Cs2MnPdCl6 in I4/mmm by r2SCAN+U+rVV10 → heat of formation -1.6 eV atom⁻¹
Al(OH)3 in Cc by r2SCAN+D4 → heat of formation -1.9 eV atom⁻¹ [measured: Al(OH)3 (gibbsite, P21/c): formation enthalpy = -1293 kJ/mol (298 K)]
DyI3 in Cmcm by rev-vdW-DF2 → heat of formation -1.4 eV atom⁻¹ [measured: DyI3 (hexagonal, R-3): formation enthalpy = -607 kJ/mol, or -1.57 eV/atom]
CoMnF₈ in P1̄, triclinic by r²SCAN → heat of formation -2.2 eV atom⁻¹
monoclinic PbGeO₃ by r²SCAN → heat of formation -1.6 eV atom⁻¹
BaY2Mo2O3N4 in I4/mmm by r2SCAN+rVV10 → heat of formation -2.0 eV atom⁻¹
LiYW₂O₈ in P2, monoclinic by r²SCAN → heat of formation -2.7 eV atom⁻¹
CaPdSn in Pnma, orthorhombic by r²SCAN → heat of formation -0.8 eV atom⁻¹
Rb2C2O4 in Pbam by r2SCAN+rVV10 → heat of formation -1.7 eV atom⁻¹
MnVO₄ in I4₁md, tetragonal by r2SCAN+rVV10 → heat of formation -2.4 eV atom⁻¹
chalcopyrite TlAgSe₂ by PBE0 → heat of formation -0.3 eV atom⁻¹
WMoF₆ in P4/mmm, tetragonal by r2SCANh → heat of formation -2.5 eV atom⁻¹